Computed values

fluorite-type SnO2 (Fm-3m)
functional: rigid-ion Morse (force field)
energy relative to the Pbcn structure: 290.0 meV/atom

rutile TiO2 (P42/mnm)
functional: PBEsol+U
remark: doubtful: it includes the strain energy of another functional's geometry
energy relative to the Pbcn structure: 0.310 meV/atom